| Crystal | Case | Method | Remark | Result |
|---|---|---|---|---|
| a-SiO2 (4.1 OH/nm²) | reaction O-H* + RuO4 → O-RuO3(OH)* at a full inhibitor layer of benzotriazole (bound by benzotriazole + OH* → C6H4N3* + H2O; 2.1 per nm²), less one molecule per cell,, supercell area of 1.45 nm² | HSE06-D3(BJ)//r2SCAN+rVV10 | not checked against measurements; one patch of a glass that a learned potential made; the reference layer relaxed to a lower form; the slab has a lower form | transition-state energy referenced to the reactants at infinite separation 1.04 eV; ΔE‡ (from the adsorbed state) 1.58 eV; ΔETS, inhibited minus uninhibited surface, each at its best site 0.24 eV; final-state energy with products adsorbed, relative to reactants at infinite separation 0.80 eV |
| bare tungsten(110) | reaction HfCp(NMe2)3 → Hf(C5H5)(NMe2)2* + NMe2* (HfCp(NMe2)3 = (cyclopentadienyl)tris(dimethylamido)hafnium) at a full inhibitor layer of trimethoxy(phenyl)silane (bound by SiPh(OMe)3 → SiC9H13O3* + ½ H2; 1.3 per nm²), supercell area of 1.48 nm² | rev-vdW-DF2//r2SCAN+rVV10 | not checked against measurements; from a constrained structure, not a true saddle | transition-state energy referenced to the reactants at infinite separation 2.59 eV; ΔE‡ (from the adsorbed state) 3.63 eV; ΔETS, inhibited minus uninhibited surface, each at its best site 4.97 eV |
| bare ruthenium(0001) | reaction Ru(EtCp)(dmpd) → C14H19Ru* + H* (by C-H scission; Ru(EtCp)(dmpd) = (2,4-dimethylpentadienyl)(ethylcyclopentadienyl)ruthenium) at a full inhibitor layer of butanal (bound by butanal → C4H7O* + ½ H2; 3.8 per nm²), less one molecule per cell,, supercell area of 1.57 nm² | r2SCAN+rVV10 | not checked against measurements | transition-state energy referenced to the reactants at infinite separation -0.17 eV; ΔE‡ (from the adsorbed state) 0.59 eV; ΔETS, inhibited minus uninhibited surface, each at its best site 1.48 eV; final-state energy with products adsorbed, relative to reactants at infinite separation -0.98 eV |
| a-Si3N4 with an areal density of 4.3 per nm² for NH2 and 4.3 per nm² for NH | reaction N-H* + Hf(MeCp)2Me(OMe) → N-Hf(MeCp)2Me* + MeOH (Hf(MeCp)2Me(OMe) = methoxo(methyl)bis(methylcyclopentadienyl)hafnium) at a full inhibitor layer of acetylacetone (enol) (bound by Hacac + NH2* → C5H7O2* + NH3; 3.4 per nm²), less one molecule per cell,, supercell area of 1.16 nm² | HSE06-D3(BJ)//r2SCAN+rVV10 | not checked against measurements; a higher saddle may lie on the way; a spectator ligand has slipped on or left its metal; its edge-sharing tetrahedra may be unusually reactive; one patch of a glass that a learned potential made; the slab has a lower form | transition-state energy referenced to the reactants at infinite separation 2.61 eV; ΔE‡ (from the adsorbed state) 3.56 eV; ΔETS, inhibited minus uninhibited surface, each at its best site 2.86 eV |
| a-Al2O3 (7.2 OH/nm²) | reaction Mo(CO)6 → Mo(CO)5* + CO at a full inhibitor layer of 2,2,6,6-tetramethyl-3,5-heptanedione (enol) (bound by Hthd + OH* → C11H19O2* + H2O; 1.8 per nm²), less one molecule per cell,, supercell area of 1.11 nm² | optB88-vdW//r2SCAN+rVV10 | not checked against measurements; one patch of a glass that a learned potential made; the slab has a lower form | transition-state energy referenced to the reactants at infinite separation 0.19 eV; ΔE‡ (from the adsorbed state) 1.08 eV; final-state energy with products adsorbed, relative to reactants at infinite separation -0.46 eV; overall energy change of reaction from isolated reactants to isolated products -0.17 eV |
| bare copper(111) | reaction [C6H13S]* + Hf(NMe2)4 → NMe2* + [C6H13S]Hf(NMe2)3 (Hf(NMe2)4 = tetrakis(dimethylamido)hafnium) at a full inhibitor layer of hexanethiol (bound by HexSH → C6H13S* + ½ H2; 6.1 per nm²), supercell area of 1.48 nm² | r2SCAN+rVV10 | not checked against measurements; a surface atom is drawn up, over an unknown barrier; an inhibitor lifts off the surface, over an unknown barrier; from a constrained structure, not a true saddle | transition-state energy referenced to the reactants at infinite separation 3.44 eV; ΔE‡ (from the adsorbed state) 3.92 eV |
| a-HfO2 (6.7 OH/nm²) | reaction Hf(NMe2)4 → HfC8H24N4(H)* (in which the surface's O-H bond parts, with what it took from the surface in brackets; Hf(NMe2)4 = tetrakis(dimethylamido)hafnium) at a full inhibitor layer of trimethoxy(phenyl)silane (bound by SiPh(OMe)3 + H* → SiC8H11O2* + CH4O; 2.5 per nm²), less one molecule per cell,, supercell area of 1.19 nm² | r2SCAN+rVV10 | not checked against measurements; one patch of a glass that a learned potential made; the reference layer relaxed to a lower form | transition-state energy referenced to the reactants at infinite separation -0.56 eV; ΔE‡ (from the adsorbed state) 0.42 eV; ΔETS, inhibited minus uninhibited surface, each at its best site 1.90 eV |